Calculated properties

Formula; Space group; Functional; Result; experimental value
Cu6PtO8; P-1; r²SCAN+U; magnetic moment 0.0 μB/atom; -
Cd12Hg5PbSe6S12; Cm, monoclinic; r²SCAN+rVV10; "density 5.90 g/cm³; energy above competing phases 49 meV/atom; cohesive energy 2.69 eV/atom"; -
Li29MgZnO(CN2)15(NH2); Cm, monoclinic; r²SCAN+rVV10; "shear modulus 14 GPa; Young's modulus 38 GPa"; -
Y2LiSbO6; P21/c, monoclinic; a learned potential, on a structure that the potential relaxed and DFT didn't; "volume by a learned potential, on a structure that it relaxed and DFT didn't 11.58 Å³ per atom; formation energy by a learned potential, on a structure that it relaxed and DFT didn't -3.012 eV per atom; energy above rivals by a learned potential, on a structure that it relaxed and DFT didn't 28 meV per atom"; -
Ta3Sb5O16; P1, triclinic; G0W0 with spin-orbit coupling; theoretical band gap 4.5 eV; -
CoGeTe; Pc, monoclinic; r²SCAN; theoretical band gap 0.0 eV; CoGeTe (orthorhombic, Pbca): band gap 0.6 eV (approximate)
AuSr16Tl15Br32Cl16; P2, monoclinic; HSE06; theoretical band gap 4.2 eV; -
Na3Fe3Te2O12; Ia-3d; HSE06; "theoretical least direct gap 3.99 eV; theoretical band gap with spin-orbit coupling 3.98 eV"; -